At the PBEsol on HSE06 geometries level, an Y_Hf-Nb_Hf pair in monoclinic hafnium oxide (P2₁/c) (charge -1, spin 1/2, about C1 symmetry, nucleus: Y with 7 O at 2.17 to 2.36 Å, part of the defect, 3.3 Å from the atom with the most spin) shows a net unpaired spin inside the atomic Voronoi polyhedron of 0.001 electrons.

According to r²SCAN on HSE06 geometries, a Ti_Si-Mg_Si pair in 4H-silicon carbide (4H polytype, charge -1, spin 1/2, on the quasi-cubic site of Si and the quasi-cubic site of Si, about C1 symmetry, nucleus: Si with 4 C at 1.85 to 1.88 Å, 1.85 Å from the atom with the most spin) has a net unpaired spin inside the atomic Voronoi polyhedron of 0.000 electrons.